RbNaS2 [P-62m]
functional: HSE06
calculated band gap: 2.3 eV

K2Cu3O4 [C2/m]
functional: r2SCAN+U
formation enthalpy: -1.0 eV atom⁻¹